Calculated properties

rVV10 predicts that trigonal tungsten molybdenum oxide WMo2O8 in #164 has a bulk modulus of 43 GPa. PET-OMAD-S (machine-learned potential) gives tetragonal Cd2AsBr in #122 a bulk modulus of 34 GPa.